{"formula": "C3Ge2N3Zr8", "sg": "P-3m1", "xc": "r2SCAN meta-GGA", "plasma energy [eV]": 3.59, "rms band velocity at the Fermi level [×10⁵ m/s]": 4.75, "resistivity–mean free path product (ρλ) [×10⁻¹⁶ Ω m²]": 20.2, "minimum plasma energy ħω_p [eV]": 2.66, "largest principal plasma frequency [eV]": 3.97, "ρ0λ along the best axis [×10⁻¹⁶ Ω m²]": 17.2}
{"formula": "AgGa2Pd8", "sg": "C2/m", "xc": "r2SCAN meta-GGA", "remark": "metallic, and in good metals electrons carry most of the heat", "Pugh's ratio B/G": 3.75, "longitudinal wave speed cL [km/s]": 4.42, "transverse sound velocity [km/s]": 1.96, "mean sound speed [km/s]": 2.21, "Debye temperature [K]": 267, "lower limit of lattice thermal conductivity [W m-1 K-1]": 0.76}